Computed values

* transition state of the gas-phase protolysis MoO2I2 + HN(CH3)2 → MoO2(N(CH3)2)I + HI, singlet-state reaction: ωB97X-D3(BJ) Mo···I separation in the bond undergoing cleavage 4.36 Å, bond order (Mayer) of the Mo–I bond undergoing cleavage 0.07, H···N separation in the bond undergoing cleavage 1.28 Å, bond order (Mayer) of the H–N bond undergoing cleavage 0.37, forming Mo–N bond length 2.00 Å, Mayer bond order (MBO) of the Mo–N bond being formed 0.77